Crystal  Case  Theory  Remark  Nuclear quadrupole coupling constant C_Q of ⁶⁷Zn [MHz]  Asymmetry ηQ of the quadrupole coupling tensor
a-InGaZnO₄ (cooling rate 270 K/ps)  Zn atom (bonded to 3 O; to 4 O without the defect; 2.72 Å from the defect) at interstitial H (charge -1; as a hydroxyl; nearest metals Ga at 2.4 Å, In at 2.5 Å, Zn at 2.6 Å, In at 2.7 Å and Zn at 2.7 Å)  r²SCAN  such values missed their lab check; a learned potential made the glass; it may ionize in a larger cell; metals trap two of the electrons, and in HSE06 such forms are almost never as stable as charge +1; includes a lasting rearrangement of the glass  -18.5  0.53